{"formula": "UV2O6", "sg": "P-31m", "case": "Ga substituting for V, 1 in 6", "xc": "GGA-PBEsol", "net spin moment of the cell [μB]": 10, "largest spin moment on one atom [μB]": 1.042}
{"formula": "Sc2C", "sg": "P-3m1", "case": "Co substituting for Sc, 1 in 18", "xc": "PET-OMat-S (machine-learned potential)", "substitution energy [eV]": 1.26}
{"formula": "Hg₂Zn₂S₃Se", "sg": "Pm, #6", "case": "neutral zinc vacancy (V(Zn)) (next to 3 S and 1 Se), cell size N_atoms = 32", "xc": "GGA-PBEsol", "calculated widest gap near the Fermi level [eV]": 0.477, "calculated gap between filled and empty levels [eV]": 0.000}
{"formula": "BaVAs2O8", "sg": "C2/m", "case": "(100) surface, 4.1 Å film", "xc": "r²SCAN", "net moment [μB/atom]": 0.08}
{"formula": "Pt₅Pd₂Zn", "sg": "Pbam, #55", "case": "platinum-site manganese (Mn(Pt)) (site 3 of 3), doped with 5% manganese", "xc": "GGA-PBEsol", "density of states within about 0.4 eV of the Fermi level [states/eV per atom]": 1.033, "spin polarisation near the Fermi level [%]": 3.06, "largest spin moment on one atom [μB]": 3.703}
{"formula": "Zr₄Os", "sg": "P-1, #2", "xc": "GGA-PBEsol", "elastic Debye temperature [K]": 296.6}
{"formula": "L21 TiCu₂Al", "xc": "HISS", "density of states within about 0.4 eV of the Fermi level [states/eV per atom]": 0.301}
{"formula": "Ru₃Pd₃Al₅Ga", "sg": "Cmm2, #35", "xc": "GGA-PBEsol", "volume [Å³/atom]": 13.6}